Task: estimate the DFT (r2SCAN) result for RuSi (Pm-3m) (under uniaxial tension along [111], all other stress components relaxed) (remark: past the first instability in r2SCAN).
Answer: shortest Ru-Si distance (among the unstrained crystal's neighbours, at the highest stress) 2.47 Å, longest Ru-Si distance (among the unstrained crystal's neighbours, at the highest stress) 3.09 Å, shortest Ru-Ru distance (among the unstrained crystal's neighbours, at the highest stress) 3.05 Å, longest Ru-Ru distance (among the unstrained crystal's neighbours, at the highest stress) 3.05 Å, shortest Si-Si distance (among the unstrained crystal's neighbours, at the highest stress) 3.05 Å and longest Si-Si distance (among the unstrained crystal's neighbours, at the highest stress) 3.05 Å